| crystal | space group | case | theory | remark | result |
|---|---|---|---|---|---|
| argutite (GeO₂) | - | vacancy–N complex (v_O–N_O), charge 0, spin 1/2, about C2v symmetry, nucleus: Ge with 5 O at 1.83 to 1.87 Å, with the most spin | r2SCAN on HSE06 geometries | this charge is never the stable one; the sign means little, as η is near 1 | germanium-73 quadrupole coupling constant (QCC) 16.1 MHz |
| alpha-Al₂O₃ | R-3c | Hf–Ge complex (Hf_Al–Ge_Al), charge +1, spin 1/2, about C3 symmetry, nucleus: Ge with 3 O at 1.83 Å, part of the defect and with the most spin | HSE06 | this charge is never the stable one | germanium-73 quadrupole coupling constant (QCC) 14.4 MHz; asymmetry parameter of the electric-field-gradient (EFG) tensor 0.00; local spin population from Voronoi analysis 0.402 electrons; atomic s spin population ρs (PAW sphere) 0.291 electrons; Np↑ − Np↓ in the atom's PAW sphere 0.106 electrons; integrated d spin density inside the atomic PAW sphere 0.004 electrons |